r²SCAN+rVV10 predicts that the reaction O-H* + RuO4 → O-RuO3(OH)* on hydroxylated (-111) surface of monoclinic HfO2 with terminal and bridging OH coverages of 2.3 and 2.3 nm⁻², respectively (A = 1.31 nm² per cell) (remark: the reference surface relaxed to a lower form; the surface rearranged as it relaxed) has a transition-state Bader charge of the reacting H atom of 0.61 e and a transition-state Bader charge of the reacting Ru atom of 2.42 e.